Calculations on a slab model of the (10-10) surface of Cd2MgS3 (thickness ≈ 10 Å, indexed as {211} in the underlying cubic cell, Hg substituted for the outermost Cd) with hybrid DFT (HSE06) yield a computed smallest direct gap of 1.293 eV. With hybrid DFT (HSE06), we obtain for a (001)-oriented CrLaS3 surface (Pnma) (6.5-Å-thick slab) a computed band gap of 1.82 eV. Calculations on a (010)-oriented HgAg2GeSe3Te surface (Cm) (8.4-Å-thick slab) with HSE12 yield a computed band gap of 2.22 eV. With HISS, we obtain for CaRu2Ga5 (C2/m) a computed band gap of 0.00 eV.